Computed values

With HISS, we obtain for an O vacancy near the interface of nitrided SiO2 on 4H-SiC(11-20) (d = 4.6 Å from interface 1 into a-SiO2, local coordination 2 × Si) (remark: one site in one model; one charge is only metastable; the same calculation in HSE06 missed its lab check) a transition level above valence band of 4H-SiC (+1/0) of -0.91 eV.